crystal & space group & functional & result \\
\hline
monoclinic BiTlP2S6 & P21 & r2SCAN & clamped-ion dielectric permittivity ε(∞) 6.58; ionic permittivity 14.8; refr. index 2.57; Δn 0.073; electronic zero-frequency reflectivity R(0) 0.193; α_e 38.8 Å³ per formula unit \\
tetragonal Ag2Y & I4/mmm & r2SCAN & energy of the highest-frequency phonon mode 22 meV \\